{"formula": "tetragonal zirconia-structured HfO2(001)–Ir(001) interface", "xc": "r2SCAN+rVV10", "remark": "this method failed a lab check: a work of adhesion's change between two substrates", "ideal work of separation [J m-2]": 1.82, "work of adhesion (limited to the metal's work of cohesion) [J m-2]": 1.82, "angle of contact [deg]": 119}